According to r2SCAN on r2SCAN+rVV10 geometries, the reaction Si-O + HF → Si-F + H-O of one molecule with one Si-O bond in densified a-SiO2 (site-averaged over 3 representative bonds) (remark: barely checked against measurements; the glass is a bond-switching model; probably about 0.2 eV too low, to judge by coupled cluster on molecules; at some sites the attacked bond doesn't fully break) has a transition-state energy (relative to the free gas and the empty glass) of 1.20 eV and an activation barrier (from the molecule's lowest state beside the bond) of 0.98 eV.